First-principles data

| Formula | Space group | Case | Method | Remark | Result |
|---|---|---|---|---|---|
| bare (110) face of molybdenum | - | reaction Mo(NMe2)4 → Mo(NMe2)3* + NMe2* (Mo(NMe2)4 = tetrakis(dimethylamido)molybdenum) at a full inhibitor layer of bis(dimethylamino)dimethylsilane (bound by SiMe2(NMe2)2 → SiC6H17N2* + ½ H2; 2.0 per nm²), less one molecule per cell,, surface cell area 1.54 nm², p = 10 Pa | transition-state theory on optB88-vdW//r²SCAN+rVV10 | not checked against measurements; from a constrained structure, not a true saddle; the inhibitors move aside, over an unknown barrier; the product can fall back, so it assumes a further step that takes 1 s; with estimated vibrations | common logarithm of the net per-site reaction rate in s⁻¹ at 150 °C, competition from other reactions ignored 3.9; common logarithm of the net per-site reaction rate in s⁻¹ at 250 °C, competition from other reactions ignored 1.5; common logarithm of the net per-site reaction rate in s⁻¹ at 350 °C, competition from other reactions ignored -1.5 |
| amorphous In-Ga-Zn oxide (In:Ga:Zn = 4:2:3) | - | In atom (with a share of the trapped electrons; neighbours O at 2.09, 2.19, 2.26 and 2.32 Å; nearest metal Ga at 2.65 Å; 1.73 Å from the defect) at an O vacancy (charge 0; the missing O was bonded to 1 In and 2 Ga; nearest metals Ga at 1.5 Å, In at 1.7 Å, Ga at 2.9 Å, In at 3.0 Å and Zn at 3.2 Å) | DFT-r2SCAN | a learned potential made the glass | increase in s-electron count within the atomic sphere relative to the same atom without the defect 0.12 |
| Pca2₁ ZrO2 with Y on 6.25% and Ta on 6.25% of the cation sites | - | film orientation (001), -2% biaxial strain, Zr28Y2Ta2O64 simulation cell, one quasi-random structure | r²SCAN+rVV10 | not checked against measurements | mean static k value at fixed strain 23.7; static dielectric constant normal to the film at fixed strain 26.1; one third of the trace of the optical dielectric tensor 5.05; static dielectric constant along the long a axis at fixed strain 20.3; clamped static relative permittivity along b 24.6; ε_33^S (static, polar axis c) 26.1 |
| amorphous SiO2 with a surface OH concentration of 4.1 × 10¹⁴ cm⁻² | - | etch step (*O)2SiF2 + HCOOH(g) → (*O)SiF2(OCHO) + *OH (HCOOH breaking the Si-O back bond; once the site has reacted with 1 HF), cleavage of the 1.61 Å bond of the Si initially coordinated by F at 1.57 and 1.58 Å and O at 1.60 and 1.61 Å, cell area 1.45 nm² | r²SCAN+rVV10 | not checked against measurements; one patch of a glass that a learned potential made; one site of one small amorphous model; the surface is metastable, as it has a lower form | adsorption energy of the pre-reaction complex (negative if exothermic) -0.70 eV; relative energy of the product (separated reactants = 0) 0.08 eV; reaction energy from separated reactants to product at the most favorable site found -0.34 eV |
| monoclinic HfO2(-111) with hydroxyl coverages of 2.3 OH/nm² (terminal) and 2.3 OH/nm² (bridging) | - | reaction O-Hf(NEtMe)3* + O3 → O-Hf(NEtMe)2(NMeCHMe-OOOH)* (oxidant's insertion; following O-H* + Hf(NEtMe)4 → O-Hf(NEtMe)3* + HNEtMe; the grafted Hf is bonded to two O of the surface), 1.31 nm² surface cell | transition-state theory on RPBE//r²SCAN+rVV10 | not checked against measurements; a barrierless path may exist; a higher saddle may lie on the way; a lower path may exist; a spin crossing wasn't calculated; one determinant describes ozone poorly | log10 of the rate constant in s⁻¹ from an intermediate at 100 °C 1.0; log10 of the rate constant in s⁻¹ from an intermediate at 200 °C 3.4; log10 of the rate constant in s⁻¹ from an intermediate at 300 °C 5.0; log10 of the rate constant in s⁻¹ from an intermediate at 400 °C 6.1 |
| polar o-HfO2 with 6.25% of the cations replaced by Al and 1.56% of the O sites left vacant as compensation | - | (001) film, +1% biaxial strain, one Hf30Al2O63 SQS, lowest-barrier unconstrained switching path found, 32 f.u. | HSE06 on r²SCAN+rVV10 geometries | - | computed VBM–CBM gap (at the transition state) 5.4 eV |
| wurtzite ZnO co-doped with Li (16.7% of cation sites) and In (16.7% of cation sites) | - | single-domain, fully relaxed Zn32Li8In8O48 supercell, one special quasi-random structure | r²SCAN+rVV10 | this method missed its lab check | piezoelectric strain coefficient d33 45.7 pm/V; piezoelectric strain coefficient d31 -18.6 pm/V; piezoelectric strain coefficient d15 -16.2 pm/V; d33,f (clamped film, along c) 17.93 pm/V |
| Si(100)-(2×1):H with one H per dimer atom | - | reaction HfCp2Me2 → Hf(C5H5)2Me* + Me* (opening one of the surface's Si-Si bonds; HfCp2Me2 = bis(cyclopentadienyl)dimethylhafnium), 1.18 nm² supercell | r²SCAN+rVV10 | this method missed its lab check on barriers; a lower path may exist | activation energy from the adsorbed state 2.06 eV; transition-state energy relative to the separated reactants 1.54 eV |
| low-density a-InGaZnO4 model with ρ = 5.53 g·cm⁻³ | - | O atom (bonded to 1 In, 1 Ga and 1 Zn; 2.74 Å from the defect) at an O vacancy holding one H (charge -1; as H on metal; the missing O was bonded to 2 In and 1 Ga; nearest metals Ga at 2.0 Å, In at 2.6 Å, In at 2.9 Å, Ga at 2.9 Å and Zn at 3.3 Å) | DFT-r2SCAN | not checked against measurements; a learned potential made the glass; metals trap two of the electrons, and in HSE06 such forms are almost never as stable as charge +1; without the cell's charged background, about 0.2 eV higher per unit of positive charge; with the core hole its sign may differ | initial-state ΔBE(O 1s) vs. the O mean in the defect-free film -0.72 eV; ΔE_B(O 1s, initial state) with respect to the same site in the defect-free cell -0.07 eV |
| bare Ir(111) | - | O atom (bonded to S, and to Ir of the surface) of intact adsorbed SO2, coverage 0.98 per nm² | RPBE ΔSCF on r²SCAN+rVV10 geometries | not checked against measurements | ΔBE(O 1s) vs. O bonded to S in SO2(g) (adsorbate-free surface work function Φ added) -4.10 eV |
| elementary step Si2H6* + F* → SiH3SiH2* + HF* on W(110) | - | - | r²SCAN+rVV10//rev-vdW-DF2 | not checked against measurements; an adsorbate has partly split | energy change of the surface reaction, each species adsorbed on its own 1.45 eV |
| dissociative attachment process e + YOBr → Br + YO⁻ in the gas phase | - | - | PBE0-D3(BJ)//ωB97X-D3(BJ) | not checked against measurements | thermodynamic energy threshold E_thr at 0 K 2.89 eV |
| AlH(CH3)* fragmentation step giving AlH* + CH3* on an IrAl(110) slab with an Al/Ir mixed termination | - | - | harmonic transition-state theory on r²SCAN+rVV10//rev-vdW-DF2 | the same calculation in rev-vdW-DF2 missed its lab check on barriers; the barrier may be far too high, as the path may not begin at the reactant's lowest pose; an earlier saddle may be higher | common logarithm of the rate constant of the back reaction in s⁻¹ per site, at 300 °C and unit coverages 7.8 |
| intermediate in the aqueous cleavage of the Si-Si bond of Si(OH)3-SiH3 (a cluster model of silicon) by HF2⁻ | - | 3 further explicit waters, etchant at 1 mol/L, associative path; at this point: adduct | B3LYP-D4/C-PCM | - | Si(central)–Si(leaving) bond length 2.353 Å; length of the new Si-F bond 1.782 Å; entering group–reaction centre–leaving group bond angle 86 degrees |
| a single Al adatom at a B step (with a triangular microfacet), with Si in every second site of its edge, of Al(111) | - | - | RPBE | the same calculation in r2SCAN+rVV10 missed its lab check on barriers; a lower route may have been missed; the added element's arrangement is assumed | hop barrier on the terrace at the top of the step 0.101 eV; diffusion barrier for hopping along the lower step edge 0.342 eV; E_hop for descent over the step (from the upper edge) 0.016 eV; Schwoebel barrier for hopping over the step edge (descent saddle less terrace saddle) -0.205 eV; step-down diffusion barrier via atomic exchange, relative to the upper-edge site 0.073 eV; Ehrlich–Schwoebel barrier for exchange (step-descent saddle energy minus terrace saddle energy) -0.148 eV |
| CoAl | Pm-3m, cubic | suspended 1.27 nm diameter [100]-oriented nanowire, 32-atom Al16Co16 repeat unit | RPBE on rescaled PBEsol geometries | this method missed its lab check on elements' work functions | WF 4.13 eV |